According to DFT (r2SCAN), an In atom (with a share of the trapped electrons; neighbours O at 2.14, 2.22 and 2.27 Å; nearest metal Ga at 3.00 Å; 1.71 Å from the defect) at an O vacancy holding one H (charge -1; as H on metal; the missing O was bonded to 2 In, 1 Ga and 1 Zn; nearest metals In at 1.7 Å, Ga at 2.0 Å, In at 2.4 Å, Zn at 2.7 Å and Zn at 3.4 Å) in low-density amorphous InGaZnO4 (4.75 g/cm³) (remark: not checked against measurements; a learned potential made the glass; it may ionize in a larger cell; metals trap two of the electrons, and in HSE06 such forms are almost never as stable as charge +1; without the cell's charged background, about 0.2 eV higher per unit of positive charge; with the core hole its sign may differ) has an initial-state In 1s core-level binding energy shift relative to the In average in the defect-free film of 0.24 eV and an In 1s BE shift (initial state only, same atom, defective minus pristine) of -0.17 eV. According to PBEsol on r2SCAN geometries, an added lanthanum atom in amorphous SiOₓ at x = 1.75 (ensemble mean over amorphous models, lowest-energy site in each) (remark: not checked against measurements; the glass is a bond-switching model) has a trap level Et − Ev (+1/+3) of 0.78 eV and a trap level Et − Ev (0/+1) of 3.38 eV. According to r2SCAN+rVV10, GaN, layered hexagonal, buckling suppressed by constraint, cation-site dopants Zn (8.33%) and Hf (8.33%) (epitaxially strained to the (0001) plane of the wurtzite phase at 0% biaxial strain, single Ga40Zn4Hf4N48 SQS) has an average Bader charge of Ga of 1.69 e, an average Bader charge of Zn of 1.11 e, an average Bader charge of Hf of 2.36 e and an average Bader charge of N of -1.70 e. According to RPBE//r2SCAN+rVV10, the etch step (*O)3SiF + HF(g) + HF(g) → (*O)2SiF2 + *OH + HF(g) (HF breaking the Si-O back bond, with a second HF as the proton's relay) on amorphous SiO2 with an OH coverage of 4.1 nm⁻² (one Si at the site coordinated before the step to F at 1.59 Å and O at 1.60, 1.62 and 1.63 Å, 1.45 nm² simulation cell) (remark: not checked against measurements; one patch of a glass that a learned potential made; one site of one small amorphous model; the reference surface relaxed to a lower form; the surface is metastable, as it has a lower form) has a ΔEco-ads of the two molecules prior to reaction (negative means binding) of -0.77 eV, a ΔE (separated reactants → separated products) of -0.77 eV, an energy of the separated products relative to the separated reactants, at the most favourable site found of -1.30 eV and an energy of reaction from the isolated reactants to the adsorbed products, without desorption of -0.96 eV. According to HSE06 on r2SCAN geometries, GaAlAs2 (P-4m2) with O on 6.25% of the As sites (1.4×10²¹ cm⁻³) (ordered alloy, periodic array of neutral dopants, at the undoped r2SCAN lattice, site symmetry mm2, no spin-orbit coupling) (remark: not checked against measurements; another form is close in energy, and other methods may prefer it) has a calculated centre of gravity of the minority-spin impurity band in the band gap above the top of the valence band of 1.91 eV, a calculated low-energy edge of the spin-minority impurity band (IB) in the forbidden gap, measured from the VB top of 1.29 eV, a calculated E_top − E_VBM of the minority-spin in-gap impurity band of 2.03 eV, an occupied fraction of the minority-spin impurity band in the gap of 0.0 %, an O site-projected character of the minority-spin impurity band (IB) within the bandgap of 7 % and a degree of localisation of the minority-spin in-gap impurity band on the atoms neighbouring O of 43 %. At the HSE06-D3(BJ) on r2SCAN+rVV10 geometries level, 4L GaSe (AbbA/BaaB/AbbA/BaaB) (site order: bottom to top, uppercase = anion) (remark: not checked against measurements) shows an electrostatic potential jump from the vacuum below to the vacuum above of 0.0 mV and a 2D electric polarization along the upward surface normal of 0.000 pC/m. At the rev-vdW-DF2 on r2SCAN+rVV10 geometries level, the reaction Si-C + H2S → Si-SH + H-C of one molecule with one Si-C bond in amorphous organosilicate dielectric (SiCOH) with a CH2 bridge fraction of 0.25 (model composition Si32C16O48H32) (for one representative 1.84 Å Si–C bond, attacked Si coordinated by 3 O and 1 C, leaving C by 2 H and 2 Si, at 110°, 110° and 110° to the breaking bond) (remark: the same calculation in r2SCAN+rVV10 missed its lab check on reaction energies; the glass is a bond-switching model) shows a ΔrE relative to the infinitely separated molecule and glass, negative if exoergic of 0.71 eV. At the r2SCAN ΔSCF on r2SCAN+rVV10 geometries level, a surface Si atom (bonded to 3 N, and to O of the adsorbate; 0.3 Å below the adsorbate-free surface's top heavy atom; Si-N 1.61 to 1.80 Å, Si-adsorbate O 1.71 Å) beside intact adsorbed CoCp(CO)2 on bare β-Si3N4(0001) (coverage 0.67 per nm²) (remark: its lab check passed, but had no case like this; the surface is metastable, as it has a lower form) shows a Si 2p3/2 binding energy (referenced to the vacuum level of the adsorbate-free surface, calibrated to one measured line) of 106.79 eV, a Si 2p3/2 core-level shift with respect to the substrate line of -0.02 eV, a Si 2p3/2 BE shift from the substrate line (initial-state part only) of -0.11 eV and a screening component of the substrate-referenced silicon 2p3/2 binding-energy shift of 0.09 eV. According to PBEsol ΔSCF on r2SCAN+rVV10 geometries, a C atom (in C12H33N4Zr; bonded to 3 H and C; C-C 1.52 Å; one of 3 alike) of reacted Zr(NEtMe)4 (turned into C12H33N4Zr (with H from the slab, on O)) on amorphous Al2O3 with 7.2 OH groups/nm² (adsorption density 0.45 nm⁻²) (remark: its lab check passed, but had no case like this; one small patch, and a learned potential made the glass; the surface is metastable, as it has a lower form; other products may be lower) has a C 1s binding energy (referenced to the vacuum level of the adsorbate-free surface, calibrated to one measured line) of 290.22 eV. According to PBEsol ΔSCF on r2SCAN+rVV10 geometries, a Si atom (in CH3Cl2Si; bonded to C and 2 Cl, and to O of the surface) of reacted SiMeCl3 (split into CH3Cl2Si (on Hf and O) and Cl (on Hf)) on pristine (-111) facet of m-HfO2 (adsorption density 0.76 nm⁻²) (remark: not checked against measurements; other products may be lower) has a core-level Si 2p3/2 binding-energy shift (relative to Si bonded to C and 3 Cl in gaseous SiMeCl3) of -0.92 eV. According to LAK ΔSCF on r2SCAN geometries, a Ti atom (bonded to 2 N at 2.11 Å, 3 O at 2.15 to 2.25 Å and 1 Ti at 2.89 Å; 2.0 Å from the defect's centre; in the electrode's outer plane that the polarization points towards) at an N vacancy (1.1 Å into the electrode from the electrode's outer plane that the polarization points towards) in a stack of orthorhombic-phase Hf0.5Zr0.5O2 with TiN(111) top and bottom electrodes and 5.6 O atoms added per nm² (remark: atoms' shifts narrowly missed their lab check; one small model of the interface; the oxide has a head-to-head domain wall) has a Fermi-level-referenced Ti 2p3/2 binding energy (calibrated with one measured line) of 454.48 eV and a Ti 2p core-electron binding energy (CEBE) minus its mean inside the electrode without the defect of -0.54 eV. According to HSE06 on r2SCAN+rVV10 geometries, wurtzite-structure AlN containing 8.33 at.% zinc and 8.33 at.% germanium relative to total cations (unstressed, one Al40Zn4Ge4N48 SQS, +P to −P along the lowest unconstrained path located, 48 f.u. switched) (remark: not checked against measurements) has an energy barrier for polarization reversal of 89.7 meV per formula unit. At the optB88-vdW on rev-vdW-DF2 geometries level, an ordered monolayer of the amine C8H19N (R-NH2 → RNH2*, R = octyl) on pristine TiC(100) (1-molecule cell, 5.36 molecules/nm²) (remark: not checked against measurements) shows an average reaction energy per adsorbate (uncoated surface and gas as reference, negative = favourable) of -1.69 eV. According to HSE06 + one-dimensional multiphonon theory, Ni on Hf's site in HfSiO4 (I41/amd) (net spin 3 μB at charge +1 and 2 μB at charge 0) (remark: such values missed their lab check badly, and real capture can be far faster) has a σp(T = 300 K) for direct multiphonon capture of a hole at a defect of charge 0 of 4.2e-16 cm², a σp(T = 150 K) for direct multiphonon capture of a hole at a defect of charge 0 of 6.2e-16 cm², a σp(T = 450 K) for direct multiphonon capture of a hole at a defect of charge 0 of 3.1e-16 cm², a hole capture coefficient Cp at 300 K by direct multiphonon capture, initial charge state 0 of 2.6e-09 cm³/s and a local Arrhenius activation energy of the cross-section for capturing a hole at charge 0, near 300 K of -0.02 eV. At the DD-r2SCAN level, O_i in wurtzite aluminum nitride (total magnetization (μB): 1 for q = +1, 0 for q = 0) (remark: the same atoms are lower as another defect; such values missed their lab check) shows a Franck–Condon shift dFC in charge state +1, from the geometry of charge state 0 of 1.55 eV, a Huang–Rhys factor S for relaxation in charge state +1 from the geometry of charge state 0 of 34, an energy of the effective phonon mode at charge +1, 1D configuration coordinate for the +1/0 transition of 42 meV, a Franck–Condon shift dFC in charge state 0, from the geometry of charge state +1 of 1.39 eV, a Huang–Rhys factor S for relaxation in charge state 0 from the geometry of charge state +1 of 24 and an energy of the effective phonon mode at charge 0, 1D configuration coordinate for the +1/0 transition of 53 meV. According to DFT (r2SCAN), an unsupported 0.75-nm-thick nanosheet with (101) faces, made of CuAl2 (copper dialuminide) (I4/mcm, no. 140) (12 atomic layers, Al termination top and bottom, bulk-truncated d12(Al–Cu) = 0.34 Å, ordered O adatoms (4.3 nm⁻²) on the top face only) has an adsorbate height h_O measured from the film's topmost atom of -0.38 Å and a smallest O adatom–Al nearest-neighbour separation of 1.78 Å. According to DFT (r2SCAN), cubic zinc-blende AlN with 8.33% of the cations substituted by Y (stress-free, Al44Y4N48 SQS supercell, one configuration) (remark: not checked against measurements) has a ΔE relative to wurtzite of 33.5 meV per formula unit. At the LC-ωPBE-D3(BJ)/SMD//B3LYP-D4 level, the oxidation of the Ge-Ge bond in the Ge(OH)3-GeH3 cluster (a model for germanium) by H2O2 in the presence of NH3 in aqueous medium (nonconcerted oxidation, 3 additional explicit H₂O, 1 M preformed etchant complex) (remark: this method missed its lab check; the change with temperature is unreliable; ωB97M-V's barriers for Ge and SiGe are far above those from measured etch rates) shows a common logarithm of the transition-state theory (TST) rate per bond per second with 1 molar pre-associated etchant at 80 °C of -8.3. According to HSE06 on r2SCAN geometries, a Zn atom (bonded to 4 O; 3.79 Å from the defect) at an O vacancy holding two H (charge +2; as one H on metal and a hydroxyl; the missing O was bonded to 2 In and 1 Zn; nearest metals In at 1.8 Å, Zn at 2.5 Å, Zn at 2.7 Å, In at 2.8 Å and Zn at 3.2 Å) in In-Ga-Zn oxide (amorphous, 2:1:2 metal atomic ratio) (remark: such values missed their lab check; a learned potential made the glass; the structure isn't a minimum in HSE06; includes a lasting rearrangement of the glass) has a zinc-67 quadrupolar coupling C_Q of 27.3 MHz. According to transition-state theory on rev-vdW-DF2//r2SCAN+rVV10, the reaction GeH2C4H9* → GeH3* + CH2C(CH3)2(g) (β-hydride elimination; the group's β H atom goes to the Ge atom that bore the alkyl) at the two atoms of one dimer (Ge-GeH2C4H9 and Ge-H) on otherwise H-covered Si(001)-2×1, with its top layer of Ge (2.36 nm² surface cell) (remark: not checked against measurements) has a log₁₀ k at 400 °C (barrier crossing, k in s⁻¹) of -9.0, a log₁₀ k at 600 °C (barrier crossing, k in s⁻¹) of -3.8, a log₁₀ k at 800 °C (barrier crossing, k in s⁻¹) of -0.5 and a log₁₀ k at 1000 °C (barrier crossing, k in s⁻¹) of 1.7. At the harmonic transition-state theory on RPBE//rev-vdW-DF2 level, the transfer of one chlorine atom from ScCl3* to the surface, leaving ScCl2*, on Al3Sc(111) (Al/Sc-terminated, 8.6 preadsorbed CH3/nm²) (1.16 nm² surface supercell) (remark: any barrier to entering the layer is left out; only an estimate, as no saddle converged; may be too fast, as any rise to the separated fragments isn't counted) shows a log10 of the reactive sticking probability at 300 °C, assuming no blocking by the layer of -20.3. At the PBEsol on HSE06 geometries level, the Ga_As-C_As complex in ZB gallium arsenide (charge 0, spin 1/2, about Cs symmetry, nucleus: As with 4 Ga at 2.46 to 2.48 Å, 3.79 Å from the atom with the most spin, mean of 2 alike) (remark: probably depends on the cell's size) shows a quadrupole coupling constant e²qQ/h of ⁷⁵As of 26.5 MHz and a spin-up minus spin-down electron count in the atom's Voronoi cell of 0.025 electrons. According to DD-PBE0, a-In-Hf-O (In:Hf = 5:1) containing an H_i defect (mean over sites, EF = Ec, versus ½H2) (remark: a learned potential made the glass; not checked against measurements; some of its traps are shallow in r2SCAN, and may ionise in a larger cell) has a defect formation energy, q = -1 of 0.36 eV. According to hybrid DFT (HSE06), the S_Si-Bi_Si complex in diamond cubic silicon (Fd-3m, no. 227) (charge 0, spin 1/2, about Cs symmetry, nucleus: Si with 1 S at 2.30 Å and 3 Si at 2.33 to 2.36 Å, 4.0 Å from the atom with the most spin) (remark: probably depends on the cell's size; the isotropic part lacks core polarization) has an eigenvalue of A(²⁹Si) closest to zero of -9.33 MHz, a ²⁹Si A-tensor principal component of second-largest magnitude of -9.71 MHz and a ²⁹Si A-tensor eigenvalue of greatest magnitude of -34.1 MHz. According to DFT (PBEsol), the band of the C-H stretch of CH bonded to two C and Ru (the lower in wavenumber of 2 such; one mode per cell) at the reacting site after the step RuCp2 → C10H9Ru* + H* (RuCp2 dissociates at a C-H bond of a ring) on Ir(111) surface with a (2×2) overlayer of O in fcc hollows at 0.25 ML coverage (1.0 nm² supercell) (remark: not checked against measurements; the product may have lower forms) has an IR intensity per cell with the field normal to the surface of 0.0 km/mol. At the r2SCAN on HSE06 geometries level, the Zn_Ga-N_O complex in beta-gallium(III) oxide (charge +3, spin 1/2, on the Ga site with 4 O at a mean 1.84 Å and the O site with 3 Ga at a mean 1.91 Å, about Cs symmetry, nucleus: Ga with 6 O at 1.86 to 2.25 Å, 2.62 Å from the atom with the most spin) shows a spin-up minus spin-down electron count in the atom's Voronoi cell of 0.007 electrons. At the ωB97M-V/SMD//B3LYP-D4 level, the second TS in the aqueous Al-As bond-breaking reaction between HCl and the Al(OH)2(H2O)-AsH2 cluster model of AlAs (3 further explicit waters, etchant at 1 mol/L, its parts already together, direct path with no adduct; at this point: Al-Cl forms and Al-As breaks) shows an Al–As(leaving group) Wiberg bond index of 0.40, a q_IAO(central Al) of 1.32 e, an IAO atomic charge on the departing As atom of 0.26 e and a Wiberg bond index of the forming Al–Cl bond of 0.28. At the r2SCAN ΔSCF on r2SCAN+rVV10 geometries level, a surface Ti atom (bonded to H and 9 Ti; 0.1 Å below the adsorbate-free surface's top heavy atom; one of 3 alike) beside reacted SiMe2(NMe2)2 (split into C4H10NSi (on Ti), 2 × H (on Ti) and C2H6N (on Ti)) on clean Ti(0001) (adsorption density 0.84 nm⁻²) (remark: its lab check passed, but had no case like this; other products may be lower) shows a Ti 2p3/2 core-level binding energy relative to EF (calibrated against one experimental peak) of 453.64 eV, a Ti 2p3/2 core-level shift with respect to the substrate line of -0.09 eV, a Ti 2p3/2 BE shift from the substrate line (initial-state part only) of 0.01 eV and a screening component of the substrate-referenced titanium 2p3/2 binding-energy shift of -0.10 eV. According to transition-state theory on r2SCAN+rVV10, an adsorbed Sn monomer on TiN(111) with a full NH overlayer that continues the N sublattice (remark: this method missed its lab check on barriers; an idealized termination) has a hop frequency per pathway in the easiest direction at 25 °C of 530 s⁻¹, a hop frequency per pathway in the easiest direction at 100 °C of 51000 s⁻¹, a hop frequency per pathway in the easiest direction at 250 °C of 9.3e+06 s⁻¹ and a hop frequency per pathway in the easiest direction at 400 °C of 1.7e+08 s⁻¹. According to DFT (r2SCAN), the recoil ejection of MoF2 from the surface of initially bare Mo(110), then modified (added F: 4.8 per nm²) (kick along the outward normal to the group MoF2 as a whole with ligands that it shared with its neighbours, which has 10 Mo-Mo and 4 F-Mo bonds to the surface and whose Mo lies 1.37 Å below the highest atom, 0.84 nm² cell at 0 K) has a mean length of its Mo-Mo bonds to the surface before the kick of 2.91 Å, a mean d_F-Mo to the surface prior to the kick of 2.22 Å, an average length of the Mo-F bonds within the group before the kick of 2.31 Å, a summed Bader atomic charges of the moiety before the momentum kick of -1.10 e, a Bader charge on the kicked Mo atom before the kick of 0.34 e and a pre-recoil average Bader net charge of the molybdenum atoms bonded to it of 0.13 e. At the G0W0@ωB97X-D3(BJ)//ωB97X-D3(BJ) level, gaseous SiH3(OSiMe3) (name: (trimethylsiloxy)silane) shows a binding energy of occupied level 1, counted from the highest, with levels of like energy grouped of 10.7 eV, a binding energy of occupied level 2, counted from the highest, with levels of like energy grouped of 11.9 eV, a binding energy of occupied level 3, counted from the highest, with levels of like energy grouped of 13.5 eV, a binding energy of occupied level 4, counted from the highest, with levels of like energy grouped of 13.6 eV, a binding energy of occupied level 5, counted from the highest, with levels of like energy grouped of 13.7 eV and a binding energy of occupied level 6, counted from the highest, with levels of like energy grouped of 14.2 eV. At the r2SCAN-D4//ωB97X-D3(BJ) level, gaseous ScCl3(py) (name: trichloro(pyridine)scandium) (remark: not checked against measurements) shows an IP_vert of 9.74 eV, an adiabatic ionization energy of 9.51 eV, an electron affinity at the fixed neutral geometry of 1.20 eV, an adiabatic electron affinity (AEA) of 1.64 eV and an anion VDE of 1.94 eV.